First-principles data

Crystal	Space group	System	Theory	Remark	Result
Ca₂FeIr₄Ge₃ (calcium iron iridium germanide)	No. 115	-	optPBE-vdW	not the ground state	near-Fermi-level density of states (DOS, window half-width ≈ 0.4 eV) 0.559 states/eV per atom; electron spin polarization in an energy window around EF -22.08 %; largest local spin magnetic moment μ_spin 2.479 μB
Ta-Nb-W compound Ta₃NbW₄	No. 47	-	rev-vdW-DF2	-	near-Fermi-level density of states (DOS, window half-width ≈ 0.4 eV) 0.753 states/eV per atom
Ru-Rh-Co compound Ru₃Rh₂Co₅	No. 156	-	MS-B86bl	-	near-Fermi-level density of states (DOS, window half-width ≈ 0.4 eV) 1.115 states/eV per atom; electron spin polarization in an energy window around EF -9.39 %; largest local spin magnetic moment μ_spin 1.930 μB
V-W-Al compound V₃W₂Al	No. 123	Si at the Al position, substitution level 1/4	r2SCAN	doubtful: the average over energy may be far from the value at the Fermi level itself, and can even change the other way	near-Fermi-level density of states (DOS, window half-width ≈ 0.4 eV) 0.743 states/eV per atom
Ti-Ru-Al compound Ti₆Ru₇Al₁₆	No. 225	neutral Al-on-Ti antisite, periodic cell with 29 atoms	LAK	-	near-Fermi-level density of states (DOS, window half-width ≈ 0.4 eV) 0.445 states/eV per atom
Ca4IrPt	C2/c	-	PBEsol	-	near-Fermi-level density of states (DOS, window half-width ≈ 0.4 eV) 0.439 states/eV per atom
W₂MoGe₃Si₃	No. 42	-	HSE06	-	near-Fermi-level density of states (DOS, window half-width ≈ 0.4 eV) 0.096 states/eV per atom
Sc₂Mn₂CSi₂	No. 139	neutral C-site vacancy, periodic cell with 35 atoms	HSE06	-	near-Fermi-level density of states (DOS, window half-width ≈ 0.4 eV) 0.370 states/eV per atom; electron spin polarization in an energy window around EF 11.13 %; cell spin magnetic moment 37.99 μB; largest local spin magnetic moment μ_spin 3.188 μB
SnAgAuInBi	No. 156	-	r2SCAN	-	near-Fermi-level density of states (DOS, window half-width ≈ 0.4 eV) 0.367 states/eV per atom
BaRh₂SnAs (barium rhodium tin arsenide)	No. 107	P at the As position, substitution level 1/5	PBEsol	-	near-Fermi-level density of states (DOS, window half-width ≈ 0.4 eV) 0.485 states/eV per atom
CdPbS2	P4/mmm	-	rev-vdW-DF2	-	near-Fermi-level density of states (DOS, window half-width ≈ 0.4 eV) 0.155 states/eV per atom; enthalpy of mixing ΔH_mix from the Fm-3m end members PbS and CdS 66.75 meV atom⁻¹
MgScPt	Pnma	neutral Sc-on-Mg antisite, 24-atom cell	rev-vdW-DF2	-	near-Fermi-level density of states (DOS, window half-width ≈ 0.4 eV) 0.742 states/eV per atom
V4Mo3	R-3m	-	r²SCAN+D3(BJ)	-	near-Fermi-level density of states (DOS, window half-width ≈ 0.4 eV) 0.914 states/eV per atom
trivanadium silicide	No. 225	-	r²SCAN-L	-	near-Fermi-level density of states (DOS, window half-width ≈ 0.4 eV) 1.045 states/eV per atom
Hf-Pt-Ni compound HfPtNi₄	No. 216	Au at the Ni position, substitution level 1/16	PBEsol	-	near-Fermi-level density of states (DOS, window half-width ≈ 0.4 eV) 1.102 states/eV per atom
Nb8As3P5	Pmm2	Ta substituting for Nb (site 8 of 8), 12.5% Ta	optB86b-vdW	-	near-Fermi-level density of states (DOS, window half-width ≈ 0.4 eV) 0.279 states/eV per atom
Cu-Al compound CuAl₇	No. 123	-	rev-vdW-DF2	doubtful	near-Fermi-level density of states (DOS, window half-width ≈ 0.4 eV) 0.351 states/eV per atom
Au-Cu-In-Sn compound AuCuInSn₃	No. 156	Ga at the Sn position (site 4 of 6), substitution level 1/18	r²SCAN+SOC	-	near-Fermi-level density of states (DOS, window half-width ≈ 0.4 eV) 0.373 states/eV per atom
CrCoAl5	P4/mmm	neutral Cr-on-Co antisite, 28-atom cell	LDA	-	near-Fermi-level density of states (DOS, window half-width ≈ 0.4 eV) 0.556 states/eV per atom; electron spin polarization in an energy window around EF 5.48 %; cell spin magnetic moment 10.09 μB; largest local spin magnetic moment μ_spin 2.387 μB
Sc4BiTe3	I4/mmm	-	PBEsol	-	near-Fermi-level density of states (DOS, window half-width ≈ 0.4 eV) 0.672 states/eV per atom
Zr₄NiGe (zirconium nickel germanide)	No. 97	-	LDA	-	near-Fermi-level density of states (DOS, window half-width ≈ 0.4 eV) 1.135 states/eV per atom
Sr2PdZnAl6	R-3	In substituting for Al, 1 in 24	HSE06	-	near-Fermi-level density of states (DOS, window half-width ≈ 0.4 eV) 0.233 states/eV per atom
Pd₆Sb₂P	No. 157	neutral Pd-site vacancy (11-fold site), periodic cell with 27 atoms	r²SCAN+rVV10	-	near-Fermi-level density of states (DOS, window half-width ≈ 0.4 eV) 0.479 states/eV per atom
Sc₆Zn₅Si (scandium zinc silicide)	No. 65	-	BEEF-vdW	-	near-Fermi-level density of states (DOS, window half-width ≈ 0.4 eV) 0.753 states/eV per atom
Y2RhPt5	Pbam	neutral Rh vacancy, 32-atom cell	HSE03	-	near-Fermi-level density of states (DOS, window half-width ≈ 0.4 eV) 0.625 states/eV per atom
Y₂Ni₁₂P₇ (yttrium nickel phosphide)	No. 174	S at the P position (3-fold site), substitution level 1/14	r2SCAN	-	near-Fermi-level density of states (DOS, window half-width ≈ 0.4 eV) 0.538 states/eV per atom
A15 Nb₃Si	-	Bi at the Si position, substitution level 1/16	PBEsol	-	near-Fermi-level density of states (DOS, window half-width ≈ 0.4 eV) 1.029 states/eV per atom
YScB4	P6/mmm	neutral Y vacancy, 24-atom cell	HSE12s	-	near-Fermi-level density of states (DOS, window half-width ≈ 0.4 eV) 0.186 states/eV per atom
MnRe5Cd2Ge4	Cmmm	-	HISS	not the ground state	near-Fermi-level density of states (DOS, window half-width ≈ 0.4 eV) 0.333 states/eV per atom; electron spin polarization in an energy window around EF -16.50 %; largest local spin magnetic moment μ_spin 4.268 μB
Ta-Pd-In-Ga compound Ta₂Pd₁₈In₃Ga	No. 139	-	HSE03	-	near-Fermi-level density of states (DOS, window half-width ≈ 0.4 eV) 0.239 states/eV per atom
Pt-Zn-Cd-Al compound Pt₄ZnCd₂Al	No. 42	-	vdW-DF3-opt1	-	near-Fermi-level density of states (DOS, window half-width ≈ 0.4 eV) 0.250 states/eV per atom
CsCl-type PdAl	-	-	AM05	-	near-Fermi-level density of states (DOS, window half-width ≈ 0.4 eV) 0.323 states/eV per atom